ordered Hf₀.₂₅Zr₀.₇₅O₂ [#10]; DFT-PBEsol (remark: doubtful); electron effective mass 0.82 m_0
NbP2 [C2/m], +1% biaxial strain in the (001) plane, other dimensions held; SCAN+rVV10; elastic strain energy 3.379 meV atom⁻¹; mean biaxial stress (tension positive) 3.812 GPa
AlIn₃As₂SbP [#8]; PET-OMAD-S (machine-learned potential); heat of formation -0.19 eV/atom
Zr₂MnCo₆Sn₃ intermetallic [#71]; PET-OMat-S (machine-learned potential); B_0 145 GPa
Ge₂Si₃C₃ [#156], sheared by +1.5% between the [112̄0] and [11̄00] axes; DFT-r2SCAN; softest optical mode frequency at q = 0 (negative if unstable) 72.83 1/cm
TiWC [Cm]; OFR2; computed bandgap 0.00 eV
ordered Sn₀.₇₅Ge₀.₂₅S₂ [#1]; DFT-r2SCAN; average volume per atom 28.2 Å3/atom
In2MnZnF6 [Fm-3m], +1% biaxial strain in the (110) plane; DFT-HSE06; volumetric mass density 5.115 g/cm3; average nearest-neighbor distance 2.254 Å; shortest In–neighbor distance in the first coordination shell 2.946 Å; longest In bond length in the first coordination shell 3.020 Å; lattice strain perpendicular to the (110) planes -1.033 %
double perovskite TaAlSr₂O₆ [#225]; DFT-PBEsol; Poisson's ratio from the Hill-averaged bulk and shear moduli 0.241; polycrystalline longitudinal sound velocity 7.054 km/s; S-wave velocity of the polycrystalline material 4.118 km/s; θ_D from the mean sound velocity 597.9 K
ordered Sn₀.₅Ge₀.₅ [#53], under uniaxial strain of +2% in the [010] direction; DFT-HSE06; computed bandgap 0.00 eV
Ti6HfSiC4 [P-6m2]; DFT-HSE06 (remark: without LO-TO splitting); ω_max(Γ) 685 1/cm
ScRbS₂O₈ [#164]; DFT-PBEsol (remark: doubtful); electron effective mass 1.18 m_0
aluminum zirconium indium carbide AlZr₄InC₂ [#187], lattice parameters set to MgZr₄InC₂ values; DFT-PBEsol; phonon resistivity ρ_ph perpendicular to c at T = 300 K 13.77 μΩ-cm; c-axis ρ_e-ph at 300 K 86.71 μΩ-cm; electron-phonon coupling strength λ 0.206; conduction-electron mean free path at 300 K 12.18 nm
Co₄V₄Si₃Ge [#215]; DFT-HSE06; electron effective mass 0.40 m_0
Ba₂AgCu intermetallic [#160], -2% biaxial strain parallel to (112̄0); HISS; average volume per atom 39.5 Å3/atom
zinc lead phosphide ZnPbP₂ [#122], +3% biaxial strain parallel to (001); vdW-DF2; softest optical mode frequency at q = 0 (negative if unstable) 57.49 1/cm